1. Al2CuAg2 in R3m, rhombohedral: hybrid DFT (HSE06) average DOS within approximately ±0.2 eV of the Fermi level 0.264 states/eV per atom
2. SnCdPb2Te4 in P4mm, tetragonal: BEEF-vdW average DOS within approximately ±0.2 eV of the Fermi level 0.096 states/eV per atom
3. Al2AgAu2La in P-3m1, trigonal, (11-20) surface plane, 11.0 Å thin film: r²SCAN+SOC average DOS within approximately ±0.2 eV of the Fermi level 0.475 states/eV per atom
4. ordered InAs0.4Sb0.6 in R-3m, rhombohedral: HISS average DOS within approximately ±0.2 eV of the Fermi level 0.449 states/eV per atom
5. CuAuZr in I4mm, tetragonal, (100) surface plane, 6.8 Å thin film: DFT-PBEsol average DOS within approximately ±0.2 eV of the Fermi level 0.913 states/eV per atom
6. Ni5Ru in Pmmn, orthorhombic, (001) surface plane, 10.0 Å thin film: DFT (r2SCAN) average DOS within approximately ±0.2 eV of the Fermi level 0.819 states/eV per atom, spin polarization near the Fermi level -65.13 %, largest local spin magnetic moment μ_spin 2.108 Bohr magnetons
7. Hf3NbCN2 in Imm2, (010) surface, 11.3 Å film: GAM average DOS within approximately ±0.2 eV of the Fermi level 0.485 states/eV per atom
8. PtSbSe in P3m1, trigonal, (11-20) surface plane, 7.8 Å thin film: hybrid DFT (HSE06) average DOS within approximately ±0.2 eV of the Fermi level 0.187 states/eV per atom